First-principles data

Q: What does r2SCAN give for Ir_Ba in rhombohedral barium metatitanate (R3m, rhombohedral)?
A: The distance from the Ir atom to its nearest neighbour, O (charge +1) is 1.94 Å, the displacement of the Ir atom from the lattice site (charge +1) is 1.01 Å, the distance from the Ir atom to its nearest neighbour, O (charge -1) is 2.05 Å and the displacement of the Ir atom from the lattice site (charge -1) is 1.64 Å.

Q: What does DD-RSH-CAM give for Ir_Ce in ceria (ceric oxide) (remark: this charge state isn't settled)?
A: The distance from the Ir atom to its nearest neighbour, O (charge +7) is 1.84 Å, the displacement of the Ir atom from the lattice site (charge +7) is 0.60 Å, the distance from the Ir atom to its nearest neighbour, O (charge +6) is 1.86 Å, the displacement of the Ir atom from the lattice site (charge +6) is 0.56 Å, the distance from the Ir atom to its nearest neighbour, O (charge +4) is 1.83 Å and the displacement of the Ir atom from the lattice site (charge +4) is 0.34 Å.

Q: What does HSE06 give for Ir_Nb in B-diniobium pentoxide (C2/c, monoclinic)?
A: The distance from the Ir atom to its nearest neighbour, O (charge -2) is 1.97 Å and the displacement of the Ir atom from the lattice site (charge -2) is 0.24 Å.

Task: estimate the r2SCAN result for Ir_Zn in B4 zinc monoxide (remark: this charge state isn't settled).
Answer: distance from the Ir atom to its nearest neighbour, O (charge +1) 2.02 Å and displacement of the Ir atom from the lattice site (charge +1) 0.36 Å